First-principles data

compound, space group, system, method, result
Mn2CoIn, P4mm, -, DFT-r2SCAN, lowest optical phonon at the zone centre (negative if imaginary) 129.0 cm⁻¹
TiMoCu, P4/nmm, -, DFT-PBEsol, lowest optical phonon at the zone centre (negative if imaginary) 119.0 cm⁻¹
Li2LaGaO4, I-42m, -, DFT-r2SCAN, lowest optical phonon at the zone centre (negative if imaginary) 163.8 cm⁻¹; mean electronic relative permittivity 3.760; long-wavelength refractive index (mean over directions) 1.939; birefringence (extraordinary less ordinary index) 0.014
KLiCu2Br4, I222, under uniaxial strain of +1% in the [010] direction, CHGNet 0.3.0 (machine-learned potential), lowest optical phonon at the zone centre (negative if imaginary) -34.26 cm⁻¹
LaYTl2S4, P2/m, -, MACE-MPA-0 (machine-learned potential), lowest optical phonon at the zone centre (negative if imaginary) 10.05 cm⁻¹
CaCdSn2O6, Imm2, -, SevenNet-0+D3(BJ) (machine-learned potential), lowest optical phonon at the zone centre (negative if imaginary) 46.76 cm⁻¹
MgPtZnIn, F-43m, -, DFT-r2SCAN, lowest optical phonon at the zone centre (negative if imaginary) 73.77 cm⁻¹
AuCuGa2O4, P-6m2, at 4 GPa, DFT-HSE06, lowest optical phonon at the zone centre (negative if imaginary) 47.58 cm⁻¹
TiHfS2Se2, P-3m1, external pressure of 6 GPa, HSE06+D3(BJ), lowest optical phonon at the zone centre (negative if imaginary) 50.78 cm⁻¹
RbAgSnCl6, P312, on the lattice of CsAgSnCl6, DFT (LDA), lowest optical phonon at the zone centre (negative if imaginary) 13.58 cm⁻¹
CsKTe, P4_2/mmc, -, DFT-PBEsol, lowest optical phonon at the zone centre (negative if imaginary) 39.59 cm⁻¹; mean electronic relative permittivity 3.636; long-wavelength refractive index (mean over directions) 1.907
BeZnTe2, R3m, +3% equibiaxial strain in (0001), DFT-PBEsol, lowest optical phonon at the zone centre (negative if imaginary) 53.36 cm⁻¹; mean lattice thermal conductivity at 300 K 18.77 W/(m K); lattice thermal conductivity across the c axis at 300 K 19.43 W/(m K); lattice thermal conductivity along the c axis at 300 K 17.45 W/(m K); mean lattice thermal conductivity at 300 K with a single isotope of each element 20.24 W/(m K)
Cd5STe4, R3m, under uniaxial strain of -0.8% in the [1-100] direction, DFT-HSE06, lowest optical phonon at the zone centre (negative if imaginary) 22.32 cm⁻¹
Si5C3, R3m, under uniaxial strain of -1% in the [0001] direction, MACE-MPA-0 (machine-learned potential), lowest optical phonon at the zone centre (negative if imaginary) 93.42 cm⁻¹
TaNiAl2, P4/mmm, -, HISS, lowest optical phonon at the zone centre (negative if imaginary) 133.0 cm⁻¹
NbAs, I41md, -2.4% biaxial strain in the (100) plane, PET-MAD-S 1.6 (machine-learned potential), lowest optical phonon at the zone centre (negative if imaginary) 150.8 cm⁻¹
Cd3SnSe4, I-42m, -, r2SCAN+D3(BJ), lowest optical phonon at the zone centre (negative if imaginary) 28.19 cm⁻¹; mean electronic relative permittivity 7.201; long-wavelength refractive index (mean over directions) 2.683
HfTiMnNi, P4mm, lattice parameters set to HfTiMnRh values, MACE-MPA-0 (machine-learned potential), lowest optical phonon at the zone centre (negative if imaginary) 94.15 cm⁻¹
GeSiC, Imm2, +3% uniaxial strain along [100], GFN1-xTB (tight binding), lowest optical phonon at the zone centre (negative if imaginary) 100.6 cm⁻¹
CaIrRh, Imma, -, MACE-MPA-0 (machine-learned potential), lowest optical phonon at the zone centre (negative if imaginary) 62.03 cm⁻¹
LaYPt2B2N2, P4mm, -, PET-OMat-S (machine-learned potential), lowest optical phonon at the zone centre (negative if imaginary) 37.08 cm⁻¹
TaAl2, Cmmm, -, DFT-r2SCAN, lowest optical phonon at the zone centre (negative if imaginary) 121.7 cm⁻¹
Mg2SeTe, R3m, -1.2% equibiaxial strain in (0001), DFT-r2SCAN, lowest optical phonon at the zone centre (negative if imaginary) 48.49 cm⁻¹
T′-La2CuO4, I4/mmm, "(110) biaxial strain, ε∥ = +3%, ε⊥ = 0", DFT-HSE06, lowest optical phonon at the zone centre (negative if imaginary) 93.35 cm⁻¹